Simulation summary

With rev-vdW-DF2, we obtain for the CH2CH2OH/Rh(111) adsorption system a shortest C–Rh bond length between adsorbate and surface of 2.10 angstrom, a shortest O–Rh bond length between adsorbate and surface of 2.21 angstrom, a longest carbon-hydrogen bond length in the adsorbate of 1.11 angstrom, a d(C–C) in the adsorbate of 1.50 angstrom, an internal C-O bond length of the adsorbate of 1.46 angstrom and an internal O-H bond length of the adsorbate of 0.98 angstrom.